First-principles data

compound  symmetry  system  functional  total spin population on the Ga atoms [electrons]  total spin population on the In atoms [electrons]  total spin population on the O atoms [electrons]  total spin population on the Zn atoms [electrons]
indium gallium zinc oxide (InGaZnO4)  P2/m  Zn-on-Ga antisite defect (ZnGa), Ga and Zn ordered in rows, charge 0, spin 1/2, about Cs symmetry  r2SCAN on HSE06 geometries  -0.01  0.00  0.94  0.07